MnNi4Zn3 (space group R-3m) by r2SCAN meta-GGA -> volume dependence of the magnetic moment, ∂ln m/∂ln V 0.57, K 163 GPa
V3Ir4Zn (space group P4/mmm, #123) by r2SCAN meta-GGA -> volume dependence of the magnetic moment, ∂ln m/∂ln V 3.86, K 253 GPa
Y3Co13B2 (space group P6/mmm, #191) by r2SCAN meta-GGA -> volume dependence of the magnetic moment, ∂ln m/∂ln V 0.96, K 160 GPa
Zr4CoRh (space group I422, #97) by r2SCAN meta-GGA -> volume dependence of the magnetic moment, ∂ln m/∂ln V 2.85, K 114 GPa
Y4Al2S (space group C2/m) by r2SCAN meta-GGA -> volume dependence of the magnetic moment, ∂ln m/∂ln V 0.76, K 64.7 GPa
NiPt4Ag (space group P4/mmm, #123) by r2SCAN meta-GGA -> volume dependence of the magnetic moment, ∂ln m/∂ln V 0.37, K 217 GPa
Co2MnAl (space group Fm-3m, #225) by r2SCAN meta-GGA -> volume dependence of the magnetic moment, ∂ln m/∂ln V 0.68, K 195 GPa
YMnRh2 (space group Fm-3m, #225) by r2SCAN meta-GGA -> volume dependence of the magnetic moment, ∂ln m/∂ln V 0.31, K 134 GPa